PBEsol predicts that LiRh (space group P-6m2) (on the lattice of LiPt) (remark: doubtful) has an average Fermi velocity of 3.195 10⁵ m/s.

GFN1-xTB (tight binding) predicts that Si5Ge3Sn2 (space group R3m) (+0.75% biaxial strain in the (0001) plane) has an atomic volume of 24.5 A^3/atom.

PBE predicts that AlTlNi₂ (space group #123) has a ΔEf of -0.01 eV atom⁻¹.

HSE06 gives 4H-silicon carbide (ε_[0001] = +1%, uniaxial) a calculated electronic band gap of 3.13 eV. When SiC (4H, P63mc) is measured, the band gap is 3.28 eV (p-type).